## tetragonal WMoO6 (space group P4mm, No. 99)
HSE06 results
calculated minimum direct band gap: 1.196 eV

## demicheleite-(Cl) (BiSCl) (space group Pnma), at 3 GPa
PBE+D3 results
calculated minimum direct band gap: 1.764 eV
observed: BiSCl (SbSI type, Pnma) at ambient pressure: band gap = 1.89 eV

## monoclinic hafnium zirconate (space group Pc, No. 7), +2.25% biaxial strain in the (010) plane
HSE06@PBE results
calculated minimum direct band gap: 5.896 eV

## oldhamite (calcium monosulfide)
B3LYP results
calculated minimum direct band gap: 4.801 eV
observed: smallest direct gap = 5.34 eV (NaCl structure, 2 K, at X)

## monoclinic tetraphosphorus pentasulfide (space group P21/m, No. 11), at 1 GPa
GLLB-SC results
calculated minimum direct band gap: 3.578 eV

## trigonal GeSi5C6 (space group P3m1, No. 156)
LDA results
calculated minimum direct band gap: 3.048 eV

## trigonal Na3LiS4 (space group P3m1, No. 156), -2% biaxial strain in the (0001) plane
r2SCAN0 results
calculated minimum direct band gap: 3.184 eV

## tetragonal AlBN2 (space group P-4m2, No. 115), +2% biaxial strain in the (100) plane
GW (G0W0@PBE) results
calculated minimum direct band gap: 4.304 eV

## monoclinic CdPb2Te3 (space group C2, No. 5)
HSE06@PBE results
calculated minimum direct band gap: 1.415 eV

## SnWO5 (space group Pmn21), -4.5% biaxial strain in the (010) plane
revTPSS results
calculated minimum direct band gap: 1.331 eV

## zinc-blende gallium monoarsenide (space group F-43m, No. 216), +2% biaxial strain in the (110) plane
TASK results
calculated minimum direct band gap: 1.187 eV
observed: unstrained GaAs (cubic, F-43m): band gap = 1.4 eV (298 K)

## Cu2CN2 (space group I4/mmm)
GW (G0W0@PBE) results
calculated minimum direct band gap: 1.868 eV